Hf1 S1 Se1 in P6₃mc, hexagonal was studied in PBE+D3(BJ), where its calculated density equals 7.017 g cm⁻³, its mean nearest-neighbour (NN) spacing equals 2.601 angstrom, its lattice parameter a equals 3.574 angstrom, its c lattice constant equals 12.39 angstrom and its avg. NN distance at the Hf site (6 neighbors) equals 2.625 angstrom.
Al1 Ga2 In3 Sb6 in P3m1, trigonal was studied in PET-OMat-S+D3(BJ) (machine-learned potential), where its arithmetic mean of the Voigt and Reuss shear moduli equals 20.14 GPa, its polycrystalline Young's modulus (Hill) equals 52.46 GPa, its elastic stiffness constant C11 equals 72.13 GPa, its elastic stiffness constant C12 equals 34.04 GPa, its elastic stiffness constant C13 equals 24.34 GPa and its elastic stiffness constant C33 equals 89.10 GPa.
Within GGA-PBEsol, a 2D sheet of Cl2 Pb1 is found to have an E_vac − E_VBM of 7.2 eV.
A 2D sheet of Au1 In1 Te2 was studied in GGA-PBE, where its workfunction equals 4.3 eV.
S2 Si1 Ta2 in R3̄m, rhombohedral (-1.5% (0001) biaxial strain, out-of-plane dimension fixed) was studied in PBE+D3(BJ), where its density of states within about 0.2 eV of the Fermi energy equals 0.402 states/eV per atom, its strain energy equals 6.078 meV/atom and its mean biaxial stress (tension positive) equals -3.517 GPa.
Within GGA-PBEsol, Cd3 Y1 in Fm3̄m, cubic (P = 2 GPa) (remark: without LO-TO splitting) is found to have a top zone-centre optical mode of 170 cm⁻¹.
Within GGA-PBE, NiAu in P4/mmm (spins alternating (110) planes) is found to have a net magnetization of 0.0 μ_B/atom.
Within GGA-PBEsol, Co1 Cs2 S2 in Ibam, orthorhombic is found to have a volume per atom of 30 Å³/atom.